Computed values

hexagonal ZrOsGa (No. 189)
functional: SevenNet-l3i5 (machine-learned potential)
formation energy from the elements: -0.46 eV per atom

orthorhombic CuPbSeTe (No. 31)
functional: rVV10
density of states N(E) averaged over approximately E_F ± 0.2 eV: 0.582 states/eV per atom

orthorhombic IrCoSi2 (No. 31)
functional: DFT-r2SCAN
density of states N(E) averaged over approximately E_F ± 0.2 eV: 0.344 states/eV per atom

rhombohedral BaSb2Al2O7 (No. 155), under uniaxial strain of -1.2% in the [11-20] direction
functional: DFT-PBEsol
strain energy E_s: 0.588 meV/atom
uniaxial stress σ (positive in tension): -0.896 GPa

CsCl-type RuSi (Pm-3m), +3.38% shear strain between [110] and [001]
functional: DFT-HSE06
softest optical mode frequency at q = 0 (negative if unstable): 186.8 cm⁻¹

orthorhombic Ta6NiPt3 (No. 38)
functional: DFT-PBEsol
remark: without LO-TO splitting
maximum zone-center phonon frequency (no LO-TO splitting): 184 cm⁻¹

rhombohedral MgSrPdAg (No. 160)
functional: SevenNet-0 (machine-learned potential)
formation energy from the elements: -0.46 eV per atom

CsRbAg2BrCl3 (Cm)
functional: DFT-r2SCAN
average electron effective mass: 0.41 m₀

Cu3In2AlO6 (C2/m)
functional: DFT-r2SCAN
remark: doubtful
average lattice thermal conductivity at 300 K: 19.20 W/(m·K)
average lattice thermal conductivity of the isotopically pure crystal at 300 K: 19.41 W/(m·K)

VSnS3Se (Pm)
functional: HISS
highest spin magnetic moment among all atomic sites: 1.737 μB

Ta2MoPd (P4/mmm)
functional: BEEF-vdW
V/N: 17.0 Å³/atom

InGa2AlAs4 (Pmm2), -1.6% biaxial strain in the (001) plane
functional: DFT-HSE06
V/N: 23.8 Å³/atom